DD-PBE0 on HSE06 geometries gives Cr incorporated on the Si sublattice in β-silicon nitride (charge -1, spin 3/2, about Cs symmetry, nucleus: Si with 4 N at 1.68 to 1.76 Å, 3.0 Å from the atom with the most spin, mean of 2 alike) (remark: the isotropic part lacks core polarization) a ²⁹Si isotropic hyperfine coupling constant of -3.18 MHz and an axial spin-dipolar term b of the ²⁹Si A-tensor (A∥ = a$_{iso}$ + 2b) of -0.75 MHz.
DD-PBE0 on HSE06 geometries gives a defect pair of the O interstitial and the F interstitial in 4H-silicon carbide (4H polytype, charge 0, spin 1/2, about Cs symmetry, nucleus: Si with 4 C at 1.88 to 1.91 Å, 4.6 Å from the atom with the most spin) (remark: this charge is never the stable one; the isotropic part lacks core polarization) a ²⁹Si isotropic hyperfine coupling constant of -26.7 MHz and an axial spin-dipolar term b of the ²⁹Si A-tensor (A∥ = a$_{iso}$ + 2b) of -4.82 MHz.